formula & symmetry & case & theory & remark & result \\
\hline
MgPb$_{3}$Se$_{2}$Te$_{2}$ & R3m & neutral Pb antisite on the Te site (PbTe) (next to 6 Pb), 32-atom cell & LDA & doubtful: the moment doesn't fit the electron count, so bands are partly filled on this k-mesh & net magnetic moment of the simulation cell (spin only) 1.205 Bohr magnetons; maximum local spin moment 0.421 Bohr magnetons \\
orthorhombic MgSiN2 & Pna21 & Ir substituting for Mg, 1 in 8 & PBEsol+SOC & - & net magnetic moment of the simulation cell (spin only) 0.988 Bohr magnetons; maximum local spin moment 0.579 Bohr magnetons; maximum absolute site-resolved orbital moment m$_{orb}$ 0.405 Bohr magnetons \\
3R β-CuCNS & - & Cd-on-Cu substitution (CdCu), 6.25% Cd & PBEsol & - & net magnetic moment of the simulation cell (spin only) 1 Bohr magnetons; maximum local spin moment 0.150 Bohr magnetons \\
eulytite (Bi$_{4}$Si$_{3}$O$_{12}$) & - & Ag-on-Si substitution (AgSi), 1 in 6 & Hartree-Fock & - & net magnetic moment of the simulation cell (spin only) 3 Bohr magnetons; maximum local spin moment 0.759 Bohr magnetons \\
VSe & Cmcm & Mo substituting for V, 1 in 16 & LDA & - & net magnetic moment of the simulation cell (spin only) 1.003 Bohr magnetons; maximum local spin moment 2.101 Bohr magnetons \\
beta-Y2Si2O7 & C2/m & Ag substituting for Y, 25% Ag & r2SCAN+D3(BJ)-ATM & - & net magnetic moment of the simulation cell (spin only) 2 Bohr magnetons; maximum local spin moment 0.796 Bohr magnetons \\
Cs$_{2}$Sr$_{2}$AsSb & P4mm & neutral vacancy on the Cs sublattice (VCs) (14-fold site), 24-atom cell & LDA & doubtful: the moment doesn't fit the electron count, so bands are partly filled on this k-mesh & net magnetic moment of the simulation cell (spin only) 0.632 Bohr magnetons; maximum local spin moment 0.113 Bohr magnetons \\
Ti$_{3}$TaCo$_{8}$ & P$\bar{4}$m2 & Mo-on-Ti substitution (MoTi) (next to 12 Co, 2 Ta and 2 Ti), 1 in 6 & PBEsol & doubtful & net magnetic moment of the simulation cell (spin only) 5.072 Bohr magnetons \\
MgAl2O4 spinel & Fd-3m & Ti substituting for Al, 1 in 16 & TM & - & net magnetic moment of the simulation cell (spin only) 0.999 Bohr magnetons; maximum local spin moment 0.857 Bohr magnetons \\
Mg$_{3}$CdZn$_{4}$S$_{8}$ & P3m1 & Ag-on-Mg substitution (AgMg) (site 1 of 3), 1 in 9 & r2SCAN & doubtful: the moment doesn't fit the electron count, so bands are partly filled on this k-mesh & net magnetic moment of the simulation cell (spin only) 0.630 Bohr magnetons; maximum local spin moment 0.133 Bohr magnetons \\
IrPt2Ni9 & P4/mmm & Au substituting for Ir, 1 in 4 & r2SCAN & doubtful & net magnetic moment of the simulation cell (spin only) 36.09 Bohr magnetons \\
K$_{2}$NaTa$_{3}$O$_{9}$ & P$\bar{3}$m1 & neutral vacancy on the Ta sublattice (VTa) (site 1 of 2), 45-atom cell & r2SCAN & - & net magnetic moment of the simulation cell (spin only) 1 Bohr magnetons; maximum local spin moment 0.162 Bohr magnetons \\